compound  symmetry  method  remark  formation energy [eV/atom]
InB3N4  Pm  DFT-r2SCAN  -  -0.6
Ca₂AgSn  Fm3̄m  DFT-PBEsol  -  -0.5
HfZr₂TiN₄  Pmm2  DFT-r2SCAN  -  -1.8
BiSbSeTe₂  R3̄m  DFT-HSE06  doubtful: it includes the strain energy of another functional's geometry  -0.2
CuGePAs  R3m  N12  -  0.0
CsScTe2  R-3m  rSCAN  doubtful: it includes the strain energy of another functional's geometry  -1.4
Sc₆YN₇  I4/mmm  DFT-r2SCAN  -  -2.1
VHfCN  I4₁md  SevenNet-l3i5 (machine-learned potential)  -  -1.0
CaAu₂GaAl  I4̄m2  PET-OMAD-S (machine-learned potential)  -  -0.6
Nb2IrPd  P4/mmm  WC  -  -0.5
Zn₄CdS₃Se₂  I4mm  DFT-PBEsol  -  -0.5
FePtSi₂  P4/mmm  SCAN  doubtful: it includes the strain energy of another functional's geometry  -0.3